Computed values

Task: estimate the r2SCAN+rVV10//rev-vdW-DF2 result for Al(N(CH3)2)3 adsorbed on Al-terminated θ-CuAl2(001) precovered with 3.8 N(CH3)2 per nm² (1.83 nm² of surface per periodic cell) (remark: a rough estimate, and no saddle).
Answer: penetration barrier through the adlayer, relative to the gas-phase molecule 0.11 eV